DD-PBE0 on HSE06 geometries run on α-quartz SiO2 (P3221), F on O's site next to Hf on Si's site, charge 0, spin 1/2, about C1 symmetry, nucleus: O with 1 Si at 1.60 Å and 1 Hf at 1.92 Å, 3.55 Å from the atom with the most spin (remark: this charge is never the stable one) finished: isotropic ¹⁷O hyperfine coupling a = -9.29 MHz, axial ¹⁷O hyperfine coupling b (A∥ = a + 2b) = -1.55 MHz, quadrupole coupling eQVzz/h of ¹⁷O = -3.21 MHz, net spin on the atom (in its Voronoi cell) = 0.026 electrons
binary-encounter-Bethe (BEB) theory on G0W0 levels//ωB97X-D3(BJ) run on gaseous Ge2, name: digermanium (remark: not checked against measurements) finished: total electron-impact ionization cross section at 50 eV = 9.47 Å², total electron-impact ionization cross section at 70 eV = 8.82 Å², total electron-impact ionization cross section at 100 eV = 7.71 Å², total electron-impact ionization cross section at 200 eV = 5.28 Å², total electron-impact ionization cross section at 500 eV = 2.77 Å², total electron-impact ionization cross section at 1000 eV = 1.61 Å²
r2SCAN+rVV10 run on Ge(100)-(2×1)-H with singly H-terminated dimer atoms, reaction Ge-H* + Ti(OiPr)4 → Ge-Ti(OiPr)3* + iPrOH (ligand exchange on a hydrogen-ended surface), 1.28 nm² cell finished: length of the new Ti-Ge bond in the product = 2.61 Å
RPBE//rev-vdW-DF2 run on CH3CH2I* dissociation to C2H5* + I* on F/Mo(110) with 10.7 F atoms/nm², 1.12 nm² cell (remark: the layer has a lower arrangement that the search missed; the layer rearranges into a higher form than its reference, and a lower one may exist; any barrier to entering the layer is left out; further bonds break past the saddle) finished: energy of the transition state relative to the gas-phase reactant = 0.31 eV
HISS run on θ-alumina, Al-site Si (SiAl), on the Al site with 4 O neighbours at a mean 1.77 Å, net spin 1 μB at charge 0 and 0 μB at charge -1 (remark: one charge is never the lowest (negative U); a lower electronic state was found; such values missed their lab check) finished: relaxation energy (charge 0, from the geometry of charge -1) = 2.09 eV, Huang Rhys factor (charge 0, from the geometry of charge -1) = 28, effective phonon energy (charge 0, along the 0/-1 configuration coordinate) = 69 meV, relaxation energy (charge -1, from the geometry of charge 0) = 1.84 eV, Huang Rhys factor (charge -1, from the geometry of charge 0) = 24, effective phonon energy (charge -1, along the 0/-1 configuration coordinate) = 73 meV
r2SCAN ΔSCF run on non-crystalline In2O3, In atom (neighbours O at 2.10, 2.12, 2.16 and 2.21 Å; H at 1.90 Å; nearest metal In at 3.28 Å; 1.9 Å from the defect) at interstitial H (charge -1; as H on metal; nearest metals In at 1.9 Å, In at 2.0 Å, In at 2.8 Å, In at 3.0 Å and In at 3.3 Å) (remark: not checked against measurements; a learned potential made the glass; usually not the lowest form at this charge; without the cell's charged background, about 0.2 eV higher per unit of positive charge) finished: core-level In 3d binding-energy shift (relative to its element's mean in the defect-free film) = -0.31 eV
BEEF-vdW on rescaled rev-vdW-DF2 geometries run on Nb in place of one Ir atom 4.4 Å below the Al/Ir-terminated IrAl(110) surface (remark: the same calculation in rev-vdW-DF2 missed its lab check on pure metals) finished: substitution energy (Nb taken from solid Nb, Ir returned to solid Ir) = 2.64 eV
harmonic transition-state theory on rev-vdW-DF2 run on RhO(acac)* → RhO* + acac* on Rh(100), acac: acetylacetonate (remark: this method missed its lab check on barriers) finished: log10 of the forward rate constant in s⁻¹ (200 °C) = 5.4, log10 of the forward rate constant in s⁻¹ (300 °C) = 6.7, log10 of the forward rate constant in s⁻¹ (400 °C) = 7.6, log10 of the backward rate constant in s⁻¹ (300 °C, per site at unit coverages) = 9.0